First-principles data

PBEsol gives TiTa₂W₄ (C2/m) a formation enthalpy of -0.05 eV per atom. r2SCAN predicts that Nb8Sn (I4/mmm) has a formation enthalpy of -0.05 eV per atom. r2SCAN+SOC predicts that SnPtGe (F-43m) has a formation enthalpy of -0.31 eV per atom. HSE06 predicts that Zr₄Zn₂S (C2/m) (remark: doubtful: it includes the strain energy of another functional's geometry) has a formation enthalpy of -0.67 eV per atom. r2SCAN+SOC gives Ca₂Pd₂Bi (C2/c) (remark: doubtful: it includes the strain energy of another functional's geometry) a formation enthalpy of -0.77 eV per atom. PET-OMat-S (machine-learned potential) predicts that Mo₂CoNiGe₂ (Pmc2₁) has a formation enthalpy of -0.17 eV per atom. LDA gives Cs₂InCrI₂Cl₄ (I4/mmm) (remark: doubtful: it includes the strain energy of another functional's geometry) a formation enthalpy of -1.46 eV per atom. r2SCAN predicts that ThOsSi3 (I4mm) has a formation enthalpy of -0.69 eV per atom. LDA predicts that Ag₂HgBr₄ (I-4) has a formation enthalpy of -0.57 eV per atom. r2SCAN gives Y3AuZn2Al2Ga (Amm2) a formation enthalpy of -0.66 eV per atom. TM predicts that YRh2Sn (I4/mmm) (remark: doubtful: it includes the strain energy of another functional's geometry) has a formation enthalpy of -0.85 eV per atom. HSE06 gives ThPt₂B₂C (I4/mmm) (remark: doubtful: it includes the strain energy of another functional's geometry) a formation enthalpy of -0.75 eV per atom. PET-OMAD-S+D3(BJ) (machine-learned potential) gives Cu₂Ga₂Se₃Te (C2) a formation enthalpy of -0.32 eV per atom. PBEsol predicts that Zr₂Ti₃Al₃ (F222) has a formation enthalpy of -0.30 eV per atom. PBEsol predicts that MoWPt₄Ni₃ (Cm) has a formation enthalpy of -0.28 eV per atom. MS-B86bl gives Pt₆Al₅In₃Si (R3) a formation enthalpy of -0.76 eV per atom. PBEsol predicts that ScRuPtSn (I-4m2) has a formation enthalpy of -0.73 eV per atom. MACE-MPA-0 (machine-learned potential) gives Sn2Ge4TeS5 (Pm) (remark: doubtful: it relaxed to a cell whose proportions differ from the given one's by over 8%) a formation enthalpy of -0.25 eV per atom. LDA gives CaLaAgSe₃ (P2₁/m) (remark: doubtful: it includes the strain energy of another functional's geometry) a formation enthalpy of -1.48 eV per atom. LDA gives Zr₆MnInBi (P-6) (remark: doubtful: it includes the strain energy of another functional's geometry) a formation enthalpy of -0.30 eV per atom. r2SCAN gives Pd₂Cu₃Ga₈ (Cmmm) a formation enthalpy of -0.23 eV per atom. PBEsol gives BaSr3Sb2O (I4mm) a formation enthalpy of -1.64 eV per atom. PBEsol predicts that Ti₃Nb₂Cr₂ (C2/m) has a formation enthalpy of 0.07 eV per atom. PBEsol predicts that Ti₆Rh₇Al₁₆ (Fm-3m) has a formation enthalpy of -0.74 eV per atom.